DFT results

an adlayer of AlF on Al-terminated Ni2Al3(10-11) (1.21 nm² cell) was studied in RPBE//rev-vdW-DF2 (remark: not checked against measurements; lies above a mixture of thinner and denser layers in rev-vdW-DF2), where its mean adsorption energy per adsorbate (negative if bound) (2.5 per nm²) equals -1.74 eV, its mean adsorption energy per adsorbate (negative if bound) (4.1 per nm²) equals -1.61 eV and its mean adsorption energy per adsorbate (negative if bound) (6.6 per nm²) equals -1.65 eV.

an adlayer of tmeda on Al-terminated NiAl(100) (1.49 nm² cell, tmeda: tetramethylethylenediamine) was studied in optB88-vdW//rev-vdW-DF2 (remark: not checked against measurements; at best metastable in rev-vdW-DF2; a forced packing, past saturation), where its mean adsorption energy per adsorbate (negative if bound) (3.3 per nm²) equals -0.98 eV.

Within RPBE//rev-vdW-DF2, an adlayer of CH3 on Ir(100) (1.19 nm² cell) is found to have a mean adsorption energy per adsorbate (negative if bound) (0.8 per nm²) of -1.84 eV, a mean adsorption energy per adsorbate (negative if bound) (3.4 per nm²) of -1.84 eV, a mean adsorption energy per adsorbate (negative if bound) (5.0 per nm²) of -1.83 eV, a mean adsorption energy per adsorbate (negative if bound) (6.7 per nm²) of -1.83 eV, a mean adsorption energy per adsorbate (negative if bound) (8.4 per nm²) of -1.62 eV and a mean adsorption energy per adsorbate (negative if bound) (10.1 per nm²) of -1.41 eV.